Calculated properties

We ran transition-state theory on HSE06-D3(BJ)//r2SCAN+rVV10 with a ωB97M-V cluster correction on the etch step (*N)SiF3 + H2O(g) → *NH + SiF3(OH)(g) (H2O breaking the last Si-N back bond; once the site has reacted with 2 HF; the site also has a dative bond to *NH2) on amorphous Si3N4 with 4.3 NH2 and 4.3 NH per nm² (at the Si that starts bonded to F at 1.61, F at 1.61, F at 1.63, N at 1.73 and N at 2.15 Å, whose 1.73 Å bond breaks, 1.16 nm² cell) (remark: r2SCAN+rVV10 missed its lab check on barriers; its edge-sharing tetrahedra may be unusually reactive; one patch of a glass that a learned potential made; one site of one small amorphous model; the surface is metastable, as it has a lower form) and found that its log10 of the rate of crossing the barrier in s⁻¹ (from the gas at 1 Torr, per free site, 25 °C) is -13.5, its log10 of the rate of crossing the barrier in s⁻¹ (from the gas at 1 Torr, per free site, 250 °C) is -7.2, its log10 of the rate of crossing the barrier in s⁻¹ (from the gas at 1 Torr, per free site, 600 °C) is -3.7, its log10 of the rate constant of crossing the barrier in s⁻¹ (from the adsorbed state, 25 °C) is -9.4, its log10 of the rate constant of crossing the barrier in s⁻¹ (from the adsorbed state, 250 °C) is -0.8 and its log10 of the rate constant of crossing the barrier in s⁻¹ (from the adsorbed state, 600 °C) is 3.8.